Calculated properties

V_N+O near the SiO2-on-Si3N4 interface (0.7 Å into the amorphous Si3N4 from interface 1) was studied in HISS (remark: one site in one model; a metastable level in HSE06; the same calculation in HSE06 missed its lab check), where its defect level (+1/0) above EV of a-Si3N4 equals 4.00 eV and its defect level (0/-1) above EV of a-Si3N4 equals 3.78 eV.